When a S atom occupying a Si lattice site in 4H-SiC (at the k site of Si, total magnetic moment 0 μ_B for q = +2 and 1 μ_B for q = +1) is calculated with DD-r2SCAN (remark: the same atoms are lower as another defect; such values missed their lab check), the structural relaxation energy of the q = +2 state from the atomic positions of the q = +1 state is 1.30 eV, the Huang–Rhys factor on the q = +2 potential energy surface, starting from the q = +1 structure is 18, the 1D effective phonon energy ħΩ, charge +2, +2/+1 CCD is 72 meV, the structural relaxation energy of the q = +1 state from the atomic positions of the q = +2 state is 0.90 eV, the Huang–Rhys factor on the q = +1 potential energy surface, starting from the q = +2 structure is 18 and the 1D effective phonon energy ħΩ, charge +1, +2/+1 CCD is 48 meV.

When the reaction Si-O + NH3 → Si-NH2 + H-O of one molecule with one Si-O bond in amorphous organosilica (SiCOH) with a quarter of its siloxane linkages replaced by Si-CH$_{2}$-Si (represented by Si$_{32}$C$_{16}$O$_{48}$H$_{32}$) (scissile bond of 1.62 Å chosen to give a low-energy product, attacked Si center 4-fold coordinated by O, departing O 2-fold by Si with a bond angle of 131°) is calculated with rev-vdW-DF2 on r2SCAN+rVV10 geometries (remark: the same calculation in r2SCAN+rVV10 missed its lab check on reaction energies; the glass is a bond-switching model), the product-state energy with the free molecule plus empty glass as the zero of energy (negative = more stable) is 0.12 eV.